First-principles data

When BiAsO3 in Pna21 is calculated with PBEsol, the mass per unit volume is 6.61 g/cm³.
We ran r2SCAN on Ba4BeO3Te2 in P63/mmc and found that its mass per unit volume is 4.82 g/cm³ and its signed distance to the hull of all other phases (positive above) is 55 meV atom⁻¹.
When InOBr in Pmmn is calculated with r2SCAN+rVV10, the mass per unit volume is 5.49 g/cm³, the signed distance to the hull of all other phases (positive above) is -2 meV atom⁻¹ and the cohesive energy is 3.84 eV atom⁻¹.
We ran r2SCAN on BaTaO2N in Pmc21 and found that its mass per unit volume is 8.56 g/cm³, its signed distance to the hull of all other phases (positive above) is 6 meV atom⁻¹ and its cohesive energy is 6.75 eV atom⁻¹.
Experimentally, SbF3 (Ama2) has a density of 4.38 g/cm³. We ran r2SCAN+D4 on SbF3 in R-3 and found that its mass per unit volume is 4.38 g/cm³.
Experiment gives NaN3 (R-3m) a density of 1.85 g/cm³ (298 K). We ran r2SCAN+rVV10 on NaN3 in R-3m and found that its mass per unit volume is 1.93 g/cm³, its signed distance to the hull of all other phases (positive above) is -12 meV atom⁻¹ and its cohesive energy is 4.05 eV atom⁻¹.
We ran r2SCAN on Ra2PdH4 in P-3m1 and found that its mass per unit volume is 6.75 g/cm³ and its cohesive energy is 2.77 eV atom⁻¹.
When BaNiTe2 in P4/nmm is calculated with r2SCAN+rVV10, the mass per unit volume is 6.48 g/cm³, the cohesive energy is 4.12 eV atom⁻¹ and the density of states at the Fermi level is 0.501 per eV per atom.
We ran PBEsol on La2AlSiH3 in Pm and found that its mass per unit volume is 5.17 g/cm³ and its density of states at the Fermi level is 0.12 per eV per atom.
When NH4(Cl2)Cl in P4/nmm is calculated with optB86b-vdW, the mass per unit volume is 1.53 g/cm³ and the signed distance to the hull of all other phases (positive above) is 30 meV atom⁻¹.
When Ta3Fe4Os2Al3 in I4/mmm is calculated with r2SCAN, the mass per unit volume is 12.67 g/cm³, the signed distance to the hull of all other phases (positive above) is 18 meV atom⁻¹ and the cohesive energy is 6.19 eV atom⁻¹.
We ran rev-vdW-DF2 on BiInS3 in R3m and found that its mass per unit volume is 5.30 g/cm³.